First-principles data

ZnAlSbSe [Pmm2, No. 25] / DFT-HSE06 / theoretical band gap: 0.78 eV
ZnGeSbP [Cc, No. 9] / DFT-HSE06 / theoretical band gap: 1.21 eV